{"formula": "Ti8GeSi7", "sg": "P-1", "xc": "r2SCAN", "elastic constant (C44) [GPa]": 113, "elastic constant (C55) [GPa]": 131, "elastic constant (C66) [GPa]": 95.6, "elastic constant (C14) [GPa]": 0.0, "elastic constant (C15) [GPa]": 0.0, "elastic constant (C16) [GPa]": 22.3}
{"formula": "BaMnS3", "sg": "P63/mmc", "xc": "r2SCAN", "volume [Å³/atom]": 22}
{"formula": "C10H8CdCl2I2N2", "sg": "P21/c", "xc": "r²SCAN+rVV10", "formation energy [eV/atom]": -0.1}
{"formula": "La6RhPd5", "sg": "Immm", "xc": "r2SCAN", "resistivity times mean free path along worst axis [×10⁻¹⁶ Ω m²]": 13.9}
{"formula": "Sn3SbF9", "sg": "Pbcm", "xc": "r2SCAN", "gap slope with pressure [meV/GPa]": -178, "calculated gap slope with log volume [eV]": 2.87, "calculated least direct gap slope with log volume [eV]": 2.87, "hydrostatic bulk modulus [GPa]": 16.1}
{"formula": "barium calcium selenide (BaCa2Se3)", "sg": "P-3m1", "xc": "r²SCAN+rVV10", "quadrupole coupling size (Ca) [MHz]": 0.404, "highest NQR line (Ca) [MHz]": 0.087}
{"formula": "CH5ClNO3PZn", "sg": "P21/c", "xc": "HSE06", "calculated least direct gap [eV]": 6.79, "calculated band gap with spin-orbit coupling [eV]": 6.65}
{"formula": "yttrium rhodium phosphide (Y2Rh12P7)", "sg": "P-3", "xc": "r2SCAN", "nearest neighbours (Rh–P) [Å]": 2.31, "nearest neighbours (Y–P) [Å]": 2.99}
{"formula": "Y3Fe2Ru4", "sg": "P-1", "xc": "r2SCAN", "states at the Fermi level [per eV per atom]": 0.82}
{"formula": "sodium beryllium titanium sulfide (Na2BeTiS4)", "sg": "I-4", "xc": "r²SCAN + SOC", "valence spin splitting [meV]": 2, "valence spin splitting coefficient α [eV Å]": 0.05, "conduction spin splitting [meV]": 0.00}
{"formula": "Y2Ga3Sn", "sg": "Pmm2", "xc": "r2SCAN", "colour CIELAB (L*)": 82, "colour CIELAB (a*)": 1, "colour CIELAB (b*)": 10, "colour CIELAB (C*)": 10}
{"formula": "La4Ag3Ga", "sg": "P4/mmm", "xc": "r2SCAN", "absorption of a small sphere in water (400 to 700 nm) [μm²/μm³]": 23, "absorption of a small sphere in water (700 to 1350 nm) [μm²/μm³]": 5.9}
{"formula": "intermetallic Ba2Ag2Au", "sg": "C2/m", "xc": "r2SCAN", "mean Bader charge (Ba) [e]": 1.24, "mean Bader charge (Ag) [e]": -0.74, "mean Bader charge (Au) [e]": -1.00}
{"formula": "AgAl(SeO3)2", "sg": "Pna21", "xc": "r2SCAN", "electron density of states mass [m_e]": 1.2, "effective density of conduction states at 300 K [per cm³]": 3.2e+19, "distance to the next conduction band [eV]": 0.06, "hole mass [m_e]": 3.7, "hole density of states mass [m_e]": 4.9, "effective density of valence states at 300 K [per cm³]": 2.7e+20}
{"formula": "Cm2O2S", "sg": "P-3m1", "xc": "r2SCAN", "net moment [μB per formula unit]": 0.00}
{"formula": "intermetallic BaSr5Au4", "sg": "C2/m", "xc": "r2SCAN", "nearest neighbours (Sr–Au) [Å]": 3.21, "nearest neighbours (Ba–Au) [Å]": 3.39}